DFT results

Q: What does r2SCAN+rVV10 give for CaPb<sub>2</sub>P<sub>2</sub> [P6<sub>3</sub>/mmc]?
A: The energy separation ΔE to the next valence band is 0.79 eV.

Q: What does r2SCAN+U+rVV10 shifted to the HSE06 gap give for RbCoFeCl<sub>6</sub> [C2]?
A: The long-wavelength index of refraction is 1.81, the electronic dielectric constant is 3.26, the refractive index at a wavelength of 589 nm is 1.89, the Δn (long-wavelength limit) is 0.042, the Δn at 589 nm is 0.066 and the ν<sub>d</sub> is 10.

Q: What does r2SCAN give for ScHfCu<sub>2</sub>Ge<sub>2</sub> [P3m1]?
A: The electric field gradient V<sub>zz</sub> at Sc is -2.26 ×10²¹ V/m², the EFG asymmetry parameter η at the Sc site is 0.00, the magnitude of the Sc quadrupole coupling constant is 12.0 MHz, the highest zero-field quadrupole resonance frequency of the Sc nuclei is 2.57 MHz, the electric field gradient V<sub>zz</sub> at Hf is -11.8 ×10²¹ V/m² and the EFG asymmetry parameter η at the Hf site is 0.00.

Task: estimate the r2SCAN result for Ti<sub>4</sub>CuAu<sub>3</sub> [P4mm].
Answer: mean Bader effective charge Q<sub>B</sub> of Ti 0.95 e, mean Bader effective charge Q<sub>B</sub> of Cu -0.46 e and mean Bader effective charge Q<sub>B</sub> of Au -1.11 e

Q: What does r2SCAN give for BaCu<sub>2</sub>Ag [R-3m]?
A: The free-carrier plasma frequency is 4.34 eV, the square root of the mean-square Fermi velocity is 6.36 ×10⁵ m/s, the figure of merit ρ<sub>0λ</sub> is 18.4 ×10⁻¹⁶ Ω m², the minimum plasma energy ħω_p is 2.76 eV, the ω<sub>p</sub>,max is 4.95 eV and the ρλ product along the best axis is 15.2 ×10⁻¹⁶ Ω m².

Q: What does r2SCAN+U give for CoMoF<sub>6</sub> [R-3]?
A: The mean Bader atomic volume of cobalt is 9.1 Å3, the mean Bader atomic volume of molybdenum is 10.5 Å3 and the mean Bader atomic volume of fluorine is 14.5 Å3.

Q: What does r2SCAN give for AgAl<sub>6</sub> [P-1]?
A: The NN Al–Al separation is 2.79 Å and the NN Ag–Al separation is 2.80 Å.

Q: What does r2SCAN give for B2 RuGa [Pm-3m]?
A: The optical reflectivity R at 450 nm is 45 %, the optical reflectivity R at 550 nm is 31 %, the optical reflectivity R at 633 nm is 27 % and the optical reflectivity R at 650 nm is 35 %.